DFT results

Formula	Case	Functional	Remark	Result
gaseous SiCl2(OSiMe3)⁻	singlet, anion of: dichloro(trimethylsiloxo)silicon	ωB97X-D3(BJ)	-	Hirshfeld charge of the silicon centre 0.03 e; minimum Hirshfeld charge on a single Cl atom -0.32 e; highest q_Hirshfeld among the Cl atoms -0.31 e; Hirshfeld charge on the trimethylsiloxo ligand -0.40 e
loss of one H atom from adsorbed NH3 to the Mo(110) surface, leaving NH2* and H*, at a (CH3)3CN precoverage of 2.9 per nm²	1.75 nm² surface supercell	harmonic transition-state theory on rev-vdW-DF2	this method missed its lab check on clean surfaces' barriers	log10 of the forward rate constant in s⁻¹ at 200 °C 7.4; log10 of the forward rate constant in s⁻¹ at 300 °C 8.3; log10 of the forward rate constant in s⁻¹ at 400 °C 8.9; log10 of the reverse reaction rate per site in s⁻¹ at unit coverages and 300 °C -1.1
Ru(cyclo[C(CHCH3)CHCHCHCHCH])(chd) adsorbed on Ru(10-11)	chd: 1,3-cyclohexadiene	r²SCAN+rVV10//rev-vdW-DF2	the same calculation in rev-vdW-DF2 missed its lab check	formation energy referenced to solid Ru and gas-phase CH4 and H2 11.06 eV
gaseous Y(NH2)2	name: diamidoyttrium	ωB97X-D3(BJ)	-	ZPE correction 1.301 eV; lowest harmonic vibrational wavenumber 112 cm^-1; largest harmonic wavenumber 3613 cm^-1
an isolated pair of neutral Se and Pt atoms	lowest electronic state found, head-on collision, by centre-of-mass energy	scalar-relativistic MP2	not checked against measurements; lacks spin-orbit coupling, which matters here	apsis of the collision at 1 eV 1.721 Å; apsis of the collision at 3 eV 1.672 Å; apsis of the collision at 10 eV 1.556 Å; apsis of the collision at 30 eV 1.386 Å; apsis of the collision at 100 eV 1.154 Å
silanol-terminated SiO2(101) in the α-cristobalite structure, αOH = 4.9 OH/nm² (single silanols only)	reaction O-SiMe3* + NH2 → O-SiMe2(CH2)* + NH3 (hydrogen abstraction by a radical; following O-H* + SiMe3(NMe2) → O-SiMe3* + HNMe2; the grafted Si is bonded to one O of the surface), surface cell area 1.63 nm²	rev-vdW-DF2//r²SCAN+rVV10	not checked against measurements	adsorption energy before reaction (negative if bound) -0.47 eV; reaction energy ΔE, separated reactants → separated products -0.40 eV; product-complex energy relative to the separated reactants (products adsorbed, not yet desorbed) -0.55 eV; energy needed to release the adsorbed product into the gas phase 0.15 eV
non-polar orthorhombic HfO2 (space group Pbcn) co-doped with 6.25 cat.% La and 6.25 cat.% Ta	fully relaxed, single Hf28La2Ta2O64 SQS	HSE06 on r²SCAN+rVV10 geometries	not checked against measurements	calculated energy band gap (counting any defect levels) 5.79 eV
gaseous SnFBr⁻	doublet, anion of: bromofluorotin	ωB97X-D3(BJ)	-	Sn Hirshfeld charge -0.15 e; F Hirshfeld charge -0.41 e; Br Hirshfeld charge -0.44 e; Hirshfeld spin population ρ_spin(Sn) 0.90; Hirshfeld spin population ρ_spin(F) 0.04; Hirshfeld spin population ρ_spin(Br) 0.06
dimerized Si(100)-(2×1) surface saturated with one H atom per dimer atom	reaction Ru(tmm)(CO)3 → Ru(tmm)(CO)2* + CO (Ru(tmm)(CO)3 = tricarbonyl(trimethylenemethane)ruthenium), 10 Pa gas pressure, 1.18 nm² cell	transition-state theory on optB88-vdW//r²SCAN+rVV10	not checked against measurements; with estimated vibrations	kB T² d ln k_des/dT for the gaseous product at 250 °C 0.17 eV; base-10 logarithm of the product desorption rate constant in s⁻¹ at 250 °C 11.0
H at the Σ5 (210)[001] symmetric tilt grain boundary of Cu (fcc)	at interstitial sites, 3.5 atoms nm⁻² of solute	DFT (r2SCAN)	-	nearest-neighbor H-Cu distance (shortest) 1.80 Å; Q_Bader of solute H -0.29 e; grain boundary expansion relative to the clean boundary, measured along the boundary normal 0.09 Å
(Sc, Ta) co-doped SrTiO3 perovskite (1 Sc and 1 Ta on Ti sites per 8 f.u.)	most stable configuration found, fully relaxed, P1 symmetry, pseudocubic a ≤ b ≤ c, clamped single-domain values at 0 K	r²SCAN+rVV10 with PBEsol's Born charges and ε∞	this method missed its lab check; functionals give different space groups; seems to include a switch that may be irreversible; the cell is polar, so this may be a frozen ferroelectric's response; omits the quantum motion that keeps real SrTiO3 non-polar	large-signal εr (E ∥ b, ±1 MV/cm) 161; induced polarisation along the b axis at 1 MV/cm, in the stiffer sense 9.79 μC/cm²; ESD at 1 MV/cm along b (stiffer bias polarity) 4.02 J/cm³; field-induced polarization at 1 MV/cm along b in the softer sense 18.51 μC/cm²; volumetric capacitive energy density at 1 MV cm⁻¹ along b, for the field sign giving the larger induced polarization 3.93 J/cm³
O-covered TiN(100) at a coverage of 22.4 O atoms/nm², starting from the clean surface	surface unit cell of 0.71 nm²	r²SCAN+rVV10	a rebuilt layer, which a real surface needn't reach; the slab may be too thin	average Bader effective charge of introduced O bonded to 2 Ti, at least one at a height exceeding 0.6 Å above that O -1.07 e; average O-Ti bond length for added O bonded to 2 Ti (at least one of them more than 0.6 Å above the O) 1.824 Å
wurtzite-structure AlN containing 8.33 at.% zinc and 8.33 at.% titanium relative to total cations	(0001) film, equibiaxial strain +3%, one SQS realization, cell contents Al40Zn4Ti4N48	r²SCAN+rVV10	not checked against measurements	open-circuit longitudinal sound velocity along the c axis 9.30 km s⁻¹
2H-WS2 (P63/mmc) with N on 1.56% of the S sites (5.7×10²⁰ cm⁻³)	bulk layered crystal, periodic array of neutral dopants, at the undoped r2SCAN+rVV10 lattice, no spin-orbit coupling	TASK on r²SCAN+rVV10 geometries	the same calculation in HSE06 missed its lab check; the mass is rough, as the band is strongly mixed	m*h,opt 0.864 m_e; plasma energy Ep without background dielectric screening 0.958 eV
a shorted capacitor of wurtzite GaN (0001) between Zr(0001) electrodes	8 cation planes thick, hcp Zr strained to fit the film, single domain	r²SCAN+rVV10	not checked against measurements	minimum principal strain of the electrode matched to the film (tensile positive) -1.7 %; maximum principal strain of the electrode matched to the film (tensile positive) -1.7 %
CH3C(CH2)OH/Ni(111)	-	rev-vdW-DF2	this method missed its lab check on binding energies	G_ads (harmonic), 10 Pa, 200 °C 0.15 eV; G_ads (harmonic), 10 Pa, 300 °C 0.42 eV; G_ads (harmonic), 10 Pa, 400 °C 0.69 eV
InGaZnO4 (amorphous, initially bare) after O → S substitution at 3.4 nm⁻²	surface unit cell of 1.16 nm²	r²SCAN+rVV10	one patch of a glass that a learned potential made	mean Bader charge (added S bonded to 1 Ga and 1 In) -0.85 e; mean S-In bond length (added S bonded to 1 Ga and 1 In) 2.381 Å; mean S-Ga bond length (added S bonded to 1 Ga and 1 In) 2.180 Å
dissociative electron attachment to gas-phase CH3F yielding F⁻ and CH3	-	B2GP-PLYP-D3(BJ)//ωB97X-D3(BJ)	not checked against measurements	Eth (thermochemical, 0 K) 1.26 eV
hydroxylated α-Al2O3(0001) surface with 15.3 bridging OH groups per nm²	surface Al atom (bonded to 5 O; 1.4 Å below the adsorbate-free surface's top heavy atom) beside the adsorbed product of the step O-MoF5* + H2O → O-MoF4(OH)* + HF (earlier: MoF6 binds at O-H and loses F as HF), coverage 0.73 × 10¹⁴ cm⁻²	r²SCAN+rVV10	the product may have lower forms	shortest Al–O bond 1.79 Å; d_max(Al–O) 1.92 Å
the gas-phase dissociative electron attachment e⁻ + SiEtCl2 → SiCl2 + C2H5⁻	-	PBE0-D3(BJ)//ωB97X-D3(BJ)	not checked against measurements	Eth (thermochemical, 0 K) 2.39 eV
Ba-substituted m-phase ZrO2 (P21/c) with a Ba cation fraction of 6.25% and a compensating O-vacancy fraction of 3.12%	lattice-matched to the polar phase's (111) plane under +2% biaxial strain, own minimum-energy orientation, cation disorder from a single Zr30Ba2O62 SQS	DFT (LDA)	not checked against measurements	shortest pseudocubic lattice parameter 4.946 Å; bpc (apc ≤ bpc ≤ cpc) 5.126 Å; max(apc, bpc, cpc) 5.318 Å
Al2O3-on-GaN heterostructure with (0001) substrate orientation	O atom (bonded to 3 Al at 1.68 to 1.98 Å; 2.6 Å from the defect's centre; 2.9 Å into the amorphous Al2O3 from the interface at the Ga face (0001) of GaN) at an O vacancy (charge +2; 4.8 Å into the amorphous Al2O3 from the interface at the Ga face (0001) of GaN) in a stack	PBEsol ΔSCF on HSE06 geometries	atoms' shifts narrowly missed their lab check; one small model of the interface; the glass has partly ordered; includes a wider rearrangement of the stack	screening contribution to the O 1s binding-energy shift with respect to the average inside the a-Al2O3 without the defect -0.08 eV
O-deficient orthorhombic Pca2_1 HfO2 with uncompensated vacancies on 1.56% of the O sites	(001) film at +2% biaxial strain, Hf32O63 cell, uniform polarization reversal with the polar and spacer layers swapping roles	HSE06 on r²SCAN+rVV10 geometries	not checked against measurements; the path passes a structure below both polar states	switching barrier Eb 23.1 meV per formula unit
Nb(110) with 0.8×10¹⁴ cm⁻² F adsorbed on the terrace	etch step *NbF + *F → NbF2(g) (the Nb is an adatom, and takes F from the terrace), surface unit cell of 1.23 nm²	r²SCAN+rVV10	not checked against measurements; the open-shell product is less sure	ΔE_rxn (to separated products) 4.27 eV; energy of the desorbed gaseous product relative to its adsorbed state 4.60 eV
excess oxygen atom in a-Ta75Si25	highest transition state along the easiest infinite diffusion path in a single cell, Ta neighbor distances 1.95/2.00/2.07 Å, no ZPVE	PBEsol on rescaled r²SCAN geometries	not checked against measurements; for H in metallic glasses such barriers are mostly above the measured ones; a learned potential made the glass	energy barrier to permeation per permeating atom measured from gas-phase O2 (S = 1) -2.08 eV
amorphous HfO2 with 6.7×10¹⁴ OH/cm²	(cyclopentadienyl)tris(dimethylamido)hafnium adsorbed on a full inhibitor layer of trimethoxy(propyl)silane (bound by Si(nPr)(OMe)3 + H* → SiC5H13O2* + CH4O; 2.5 per nm²), 1.19 nm² surface unit cell	transition-state theory on HSE06-D3(BJ)//r²SCAN+rVV10	not checked against measurements; one patch of a glass that a learned potential made; with estimated vibrations	150 °C rate constant for desorption as the intact molecule, as log10(k/s⁻¹) 11.7
wurtzite ZnO	(0001) film at +2% biaxial strain	DFT (LDA)	not checked against measurements	open-circuit longitudinal sound velocity along the c axis 6.18 km s⁻¹
gas-phase negative-ion formation process PbCl + e⁻ → Cl + Pb⁻	-	r²SCAN-D4//ωB97X-D3(BJ)	not checked against measurements	Eth (thermochemical, 0 K) 2.70 eV
W (110), bare	reaction Mo(CO)6 → Mo(CO)5* + CO* at a full inhibitor layer of benzaldehyde (bound by benzaldehyde → C7H5O* + ½ H2; 2.0 per nm²), 1.48 nm² surface unit cell	rev-vdW-DF2//r²SCAN+rVV10	not checked against measurements; from a constrained structure, not a true saddle	transition-state energy relative to the separated reactants 0.32 eV; ETS − EIS, with the adsorbed state as initial state (IS) 0.69 eV; TS energy on the inhibited surface relative to that on the uninhibited surface, each at its best site 5.16 eV
gas-phase reaction Ta(NEt)Me3 → Ta(NEt)Me2 + Me	-	PBE0-D3(BJ)	-	reactant Ta-C distance to the leaving group 2.153 Å; total Wiberg-Mayer bond order to the leaving ligand 0.88; relaxed force constant of the bond that breaks 216 N/m; total Bader charge of the departing ligand in the reactant complex -0.52 e; De to unrelaxed fragments 387 kJ mol⁻¹
the gas-phase dissociation WH2Cl3⁺ → WHCl3 + H⁺	-	ωB97M-V//ωB97X-D3(BJ)	not checked against measurements	dissociation energy at 0 K 7.25 eV
Ge-doped wurtzite Al0.67Sc0.33N with Ge on 12.5% of cation sites and charge-compensating vacancies on 4.17% of cation sites	fully relaxed, single Al24Sc16Ge6N48 SQS	hybrid DFT (HSE06)	the same calculation in r2SCAN+rVV10 missed its lab check	ε∞ (E ⊥ c) 4.85; εzz^∞ (z ∥ c) 5.04